Computed values

DFT-PBEsol gives the band of the scissor of NH2 bonded to Si (2 modes per cell) at the reacting site before the step N-H* + SiMe3Cl → N-SiMe3* + HCl on β-Si3N4(0001) with 6.0 NH2 and 6.0 NH per nm² (1.5 nm² cell) (remark: such values missed their lab check in r2SCAN+rVV10) a mean harmonic wavenumber weighted by IR intensity of 1441 1/cm.
ωB97X-D3(BJ) predicts that gaseous POCl (name: chlorooxophosphorus) has a mode 1 harmonic frequency (3 modes sorted low to high) of 320 1/cm, a mode 2 harmonic frequency (3 modes sorted low to high) of 525 1/cm and a mode 3 harmonic frequency (3 modes sorted low to high) of 1334 1/cm.
r2SCAN+rVV10 predicts that the band of the Si-O stretch of OH bonded to Si (mixed with the bend of OH bonded to Si; motion of the slab's own bonds; 5 modes per cell) at the reacting site before the step O-H* + Hf(OMe)4 → O-Hf(OMe)3* + MeOH on α-cristobalite SiO₂(101) surface with 4.9 single silanol groups per nm² (in-plane cell area of 1.6 nm²) (remark: such values missed their lab check in r2SCAN+rVV10) has a mean harmonic wavenumber weighted by IR intensity of 916 1/cm and a harmonic frequency of the deuterated isotopologue (D replacing H) of 887 1/cm.
PBEsol at r2SCAN's lattice predicts that the Hᵢ-Hᵢ complex in hafnon (HfSiO₄) (charge 0, C2 symmetry, local vibrational mode: the highest of 2, mainly a stretch of H-H) has a ν_harm of 4142 1/cm.
HSE06 at r2SCAN's lattice gives the Mg_{Ga}-C_{O} complex in monoclinic Ga₂O₃ (charge +2, at a 6-fold site of Ga and a 3-fold site of O, C1 symmetry, local vibrational mode: the 2nd highest of 2, mainly a stretch of O-C) (remark: its lab check passed, but had no case like this) a ν_harm of 1043 1/cm.
HSE06 at r2SCAN's lattice predicts that the N_{O}-In_{Hf} complex in monoclinic HfO₂ (charge +1, at a 3-fold site of O, C1 symmetry, local vibrational mode: the only one, mainly a stretch of O-N) (remark: its lab check passed, but had no case like this) has a ν_harm of 1043 1/cm.
r2SCAN+rVV10 predicts that the band of the scissor of BH2 bonded to two Ge (one mode per cell) at the reacting site after the step B2H6(g) → BH3* + BH3(g) (at the two atoms of one dimer (bare Ge and bare Ge)) on otherwise H-covered Si(001)-2×1, with its top layer of Ge (2.4 nm² cell) (remark: the product may have lower forms) has a ν̃_harm of 1056 1/cm and a harmonic frequency of the deuterated isotopologue (D replacing H) of 787 1/cm.
RPBE at r2SCAN's lattice gives the V_{Sc}-N_{O} complex in cubic Sc₂O₃ (charge +2, C1 symmetry, local vibrational mode: the 2nd highest of 3, an asymmetric O-N-O stretch) (remark: its lab check passed, but had no case like this) a ν_harm of 1184 1/cm.
ωB97X-D3(BJ) predicts that gaseous RuF2⁺ (quartet, cation of: ruthenium difluoride) has a mode 1 harmonic frequency (4 modes sorted low to high) of 144 1/cm, a mode 2 harmonic frequency (4 modes sorted low to high) of 148 1/cm, a mode 3 harmonic frequency (4 modes sorted low to high) of 762 1/cm and a mode 4 harmonic frequency (4 modes sorted low to high) of 794 1/cm.
DFT-PBEsol predicts that the band of the Si-H stretch of SiH bonded to Ge and two Si (one mode per cell) at the reacting site after the step SiH2Cl2(g) → SiHCl2* + H* (at the two atoms of one dimer (bare Si and bare Si)) on clean Si0.75Ge0.25(001)-2×1 (2.4 nm² cell) (remark: the product may have lower forms) has a ν̃_harm of 2094 1/cm.
rev-vdW-DF2 gives the band of the bend of OH bonded to three Zn (mixed with the bend of OH bonded to Mo and Zn; the lower in wavenumber of 2 such; one mode per cell) at the reacting site after the step O-H* + MoO2Cl2 → O-MoO2Cl* + HCl on hydroxylated wurtzite ZnO(0001), with 5.6 bridging OH per nm² (1.1 nm² cell) (remark: such values missed their lab check in r2SCAN+rVV10; the slab has an unscreened polarization field; the product may have lower forms) a ν̃_harm of 491 1/cm.
ωB97X-D3(BJ) gives gaseous Co(OH)⁻ (quartet, anion of: hydroxocobalt) a mode 1 harmonic frequency (3 modes sorted low to high) of 516 1/cm, a mode 2 harmonic frequency (3 modes sorted low to high) of 609 1/cm and a mode 3 harmonic frequency (3 modes sorted low to high) of 3837 1/cm.
RPBE at r2SCAN's lattice predicts that interstitial H next to interstitial H in alpha-Al2O3 [R-3c] (charge +2, C1 symmetry, local vibrational mode: the 3rd highest of 6, a bend or wag of H across its bond to O) has a ν_harm of 1260 1/cm.
HSE06 at r2SCAN's lattice predicts that the Hᵢ-V_{Si} complex in zincblende SiGe (an ordered alloy, charge +1, C3v symmetry, local vibrational mode: the 2nd highest of 2, a bend or wag of H across its bond to Ge, 2-fold degenerate) (remark: the cell may be too small) has a vibrational wavenumber in the harmonic approximation using a cell with 64 sites and a single k point of 561 1/cm.
DFT-PBEsol gives the band of the wag of CH2 bonded to C and S (mixed with the rock of CH3 bonded to C; one mode per cell) at the reacting site after the step EtSH → SEt* + H* (EtSH dissociates at a bond to H) on pristine Ru(0001) (in-plane cell area of 1.0 nm²) (remark: such values missed their lab check in r2SCAN+rVV10; the product may have lower forms) a ν̃_harm of 1180 1/cm.
RPBE at r2SCAN's lattice gives the Hᵢ-Ti_{Hf} complex in HfZrO₄ [Pc, #7] (polar orthorhombic phase, Hf and Zr in alternate (001) planes, charge +1, C1 symmetry, local vibrational mode: the highest of 2, mainly a stretch of O-H) a ν_harm of 3537 1/cm.
PBEsol at r2SCAN's lattice gives the V_{O}-B_{Mg} complex in MgO [Fm3̄m, #225] (charge +3, Cs symmetry, local vibrational mode: the 2nd highest of 4) (remark: its lab check passed, but had no case like this) a ν_harm of 1131 1/cm.
DFT-PBEsol predicts that the band of the wag of NH2 bonded to Al (3 modes per cell) at the reacting site after the step N-H* + MoO2Cl2 → N-MoO2Cl* + HCl on AlN(101̄0) with 1 ML NH₂ atop surface Al and 1 ML H atop surface N (one per site) (in-plane cell area of 0.9 nm²) (remark: the product may have lower forms; less sure, as it couples to atoms that were held) has a mean harmonic wavenumber weighted by IR intensity of 653 1/cm.
DFT-r2SCAN predicts that a Cᵢ center in 4H-SiC (4H polytype, charge +2, Cs symmetry, local vibrational mode: the highest of 2, mainly a stretch of C-C) has a ν_harm of 1744 1/cm, a harmonic frequency with ¹³C substituted for ¹²C at the defect C atom of 1710 1/cm and a harmonic LVM frequency ω with ¹³C instead of ¹²C at one neighbour 1.27 Å from the defect C atom of 1710 1/cm.
DFT-PBEsol predicts that the band of the antisymmetric C-H stretch of CH3 bonded to N (the lower in wavenumber of 2 such; 9 modes per cell) at the reacting site after the step O-H* + Hf(NMe2)4 → O-Hf(NMe2)3* + HNMe2 on Ge(100)-(2×1):H,OH (one of each per dimer, OH at the same end of every dimer in a row) (in-plane cell area of 1.3 nm²) (remark: the product may have lower forms) has a mean harmonic wavenumber weighted by IR intensity of 2924 1/cm.
RPBE at r2SCAN's lattice gives the Oᵢ-Zr_{La} complex in hexagonal La₂O₃ (charge -1, C3 but nearly C3v symmetry, local vibrational mode: the highest of 2, an asymmetric Zr-O-O stretch) (remark: its lab check passed, but had no case like this) a ν_harm of 724 1/cm.
HSE06 at r2SCAN's lattice predicts that Si on Ga's site next to interstitial H in wurtzite GaN [P63mc] (charge 0, Cs symmetry, local vibrational mode: the 2nd highest of 11) has a ν_harm of 1474 1/cm.